DFT results

According to r²SCAN, C bound to the Ir vacancy in orthorhombic IrSi [Pnma, No. 62] (remark: not checked against measurements) has a log₁₀(N_vac/N_host) for a trapped C fraction of 0.5 at T = 100 °C of -7.1, a log₁₀(N_vac/N_host) for a trapped C fraction of 0.5 at T = 400 °C of -4.0 and a log₁₀(N_vac/N_host) for a trapped C fraction of 0.5 at T = 800 °C of -2.6.

At the RPBE on rescaled r2SCAN geometries level, C bound to the Al vacancy in cubic AlCo [Pm-3m, No. 221] (remark: not checked against measurements; run without spin, though r2SCAN would give the crystal moments) shows a log₁₀(N_vac/N_host) for a trapped C fraction of 0.5 at T = 100 °C of -29.1, a log₁₀(N_vac/N_host) for a trapped C fraction of 0.5 at T = 400 °C of -16.5 and a log₁₀(N_vac/N_host) for a trapped C fraction of 0.5 at T = 800 °C of -10.6.

According to r2SCAN+rVV10 on rescaled r2SCAN geometries, C trapped at a vacancy of Al in Al3Sc [Pm-3m] (remark: not checked against measurements) has a log₁₀(N_vac/N_host) for a trapped C fraction of 0.5 at T = 100 °C of -2.2, a log₁₀(N_vac/N_host) for a trapped C fraction of 0.5 at T = 400 °C of -1.6 and a log₁₀(N_vac/N_host) for a trapped C fraction of 0.5 at T = 800 °C of -1.3.

At the r²SCAN level, C bound to the N vacancy in cubic NZr [Fm-3m, No. 225] (remark: not checked against measurements) shows a log₁₀(N_vac/N_host) for a trapped C fraction of 0.5 at T = 100 °C of -80.7, a log₁₀(N_vac/N_host) for a trapped C fraction of 0.5 at T = 400 °C of -44.5 and a log₁₀(N_vac/N_host) for a trapped C fraction of 0.5 at T = 800 °C of -27.7.